Crystal & Symmetry & Case & Method & Remark & Result \\
\hline
reaction Si(CH3)2(OCH(CH2N(CH3)2)(CH3))* → dmap* + Si(CH3)2* on Ni(111) & - & dmap: 1-dimethylamino-2-propoxide & optB88-vdW//rev-vdW-DF2 & not checked against measurements & reaction energy with each species adsorbed separately 0.20 eV \\
otherwise saturated H/Si(001)-(2×1) surface & - & reaction C3H7* → H* + C3H6(g) (β-hydride elimination; the group's β H atom goes to the Si atom that bore the alkyl) at the two atoms of one dimer (Si-C3H7 and Si-H), simulation cell of area 2.36 nm² & RPBE//r²SCAN+rVV10 & not checked against measurements & activation energy 3.17 eV; reverse activation barrier E$_a$,r with respect to the adsorbed products 2.19 eV \\
Ge(100)-2×1 with the dangling bond of every dimer atom saturated by one H & - & etch step (*Ge)2(*GeH)GeH + HCl(g) → (*Ge)2GeHCl + *GeH2 (HCl breaking the Ge-Ge dimer bond), in-plane cell area of 1.28 nm² & RPBE//r²SCAN+rVV10 & r2SCAN+rVV10 missed its lab check on barriers; a lower path may exist & activation barrier relative to the adsorbed reactants 1.44 eV \\
NH$_2$O⁻ attack on a SiH(OH)$_2$-GeH$_3$ cluster representing SiGe with Si–Ge bond rupture in aqueous medium & - & microsolvated by 3 extra waters, 1 mol/L etchant, associative route & LC-ωPBE-D3(BJ)/SMD//B3LYP-D4 & this method missed its lab check & relative free energy of the product complex (PC) at 25 °C, with the sum of the isolated reactants set to zero -98.2 kJ mol⁻¹ \\
cubic BAs & F-43m & Be on B's site next to C on As's site, in its lowest form at each charge & HSE & not checked against measurements & lowest of the three principal elastic dipole components, charge -1, Fermi level pinned to the VBM (positive = lattice dilation) -10.3 eV; P$_2$ (principal elastic dipole components ordered P$_1$ ≤ P$_2$ ≤ P$_3$, positive = expansive), q = -1, E$_F$ = E$_{VBM}$ -9.1 eV; P$_{max}$(q = -1, E$_F$ = E$_{VBM}$), largest eigenvalue of the elastic dipole tensor (positive = expansion) -9.1 eV \\
glassy ZrF$_4$ & - & reaction ZrI* + F* + SiI4(g) → ZrI2* + SiFI3(g) at a top Zr atom (originally bonded to 6 F), cell area 1.39 nm² & ωB97M-V//r²SCAN+rVV10 & not checked against measurements; one site of one small amorphous model & energy of reaction for ligand uptake 0.17 eV \\
the reaction Ni(CH2CHCH2)(Cp)* → Ni(CH2CHCH)(Cp)* + H* on Al/Ni-terminated NiAl(110) precovered with 5.3 CH3 per nm² & - & 0.94 nm² cell & harmonic transition-state theory on optB88-vdW//rev-vdW-DF2 & the same calculation in rev-vdW-DF2 missed its lab check on clean surfaces' barriers; may be too fast, as any rise to the separated fragments isn't counted & log₁₀ of the forward rate constant k$_f$ (s⁻¹) at 200 °C 0.9; log₁₀ of the forward rate constant k$_f$ (s⁻¹) at 300 °C 2.9; log₁₀ of the forward rate constant k$_f$ (s⁻¹) at 400 °C 4.4; log10 γ (reaction probability per gas-phase collision with the surface, no blocking by the layer, 300 °C) -6.9 \\
regular oxygen atom near the interface of amorphous SiO$_2$ on β-phase Ga$_2$O$_3$($\bar{2}$01) & - & 1.4 Å into the amorphous SiO2 from interface 1, total charge +1, reaction: among the atoms of O-H, a step that breaks Ga-O and O-H and forms O-H & r²SCAN + transition-state theory with a kT/h prefactor & one path at one site in one model; a more direct path may be much lower; not checked against measurements & log10(k$_{forward}$ [s⁻¹]), ZPE included, at 125 °C 6.3; log10(k$_{forward}$ [s⁻¹]), ZPE included, at 400 °C 9.2 \\
Ru(0001) with no preadsorbed species & - & band of the rock of NH2 bonded to two Ru (2 modes per cell) at the reacting site after the step N2H4 → NH2* + NH2* (N2H4 dissociates at its N-N bond), simulation cell of 1.0 nm² & GGA-PBEsol & not checked against measurements; the product may have lower forms & IR intensity per cell with the field normal to the surface 0.0 km/mol \\
CaCd$_2$Cu$_9$ & P4/mbm, tetragonal & at the r2SCAN equilibrium geometry & HSE & - & ρλ along the a axis at constant λ 10.3 ×10⁻¹⁶ Ω m²; c-axis ρ₀λ figure of merit in the constant-mean-free-path approximation 12.7 ×10⁻¹⁶ Ω m²; resistivity times electron mean free path (same λ for all states, from the directional mean of the conductivity) 11.0 ×10⁻¹⁶ Ω m² \\
ZrO$_2$ with the monoclinic P21/c structure and dual cation substitution by Sr (6.25%) and W (6.25%) & - & fully relaxed Zr$_{28}$Sr$_2$W$_2$O$_{64}$ supercell, one special quasi-random structure & GGA-PBEsol & not checked against measurements & smallest pseudocubic lattice constant 5.151 Å; intermediate pseudocubic lattice constant 5.235 Å; longest pseudocubic lattice constant 5.303 Å \\
OH-terminated α-cristobalite SiO$_2$(101) with 4.9 OH nm⁻² as single silanols & - & reaction Sn-O-H* + AlMe3 → Sn-O-AlMe2* + CH4 (next cycle's ligand exchange; following O-H* + SnCl4 → O-SnCl3* + HCl and then O-SnCl3* + H2O → O-SnCl2(OH)* + HCl and then O-SnCl2(OH)* + H2O → O-SnCl(OH)2* + HCl and then O-SnCl(OH)2* + H2O → O-Sn(OH)3* + HCl; the grafted Sn is bonded to one O and one OH of the surface), simulation cell of area 1.63 nm² & r²SCAN+rVV10 & the starting surface has a lower form & vacuum-referenced highest occupied level of the unreacted slab -7.86 eV; pre-reaction slab LUMO (vs. vacuum) -2.91 eV; outward dipole moment of the cell at the transition state relative to the unreacted surface -0.18 e Å \\